Calculated properties

MoO2Cl2 adsorbed on a full inhibitor layer of pinacolborane (bound by HBpin + H* → BC6H12O2* + H2; 2.8 per nm²) on amorphous SiO2 with 4.1 OH per nm² (1.45 nm² cell) was studied in HSE06-D3(BJ)//r2SCAN+rVV10 (remark: not checked against measurements; one patch of a glass that a learned potential made; the reference layer relaxed to a lower form; the slab has a lower form), where its energy change on adsorption of the intact molecule (negative if bound) equals -0.54 eV.